Computed values

According to HSE06, hydrogen in an interstitial position paired with a silicon dopant on a hafnium site in ferroelectric orthorhombic HfO2 (charge 0, spin 1/2, about C1 symmetry, nucleus: O with 1 Si at 1.64 Å and 2 Hf at 2.19 to 2.21 Å, 1.64 Å from the atom with the most spin) (remark: this charge is never the stable one; the electron may be partly the host's own; the sign means little, as η is near 1) has a ¹⁷O NQCC of -3.00 MHz and an EFG asymmetry parameter η of 1.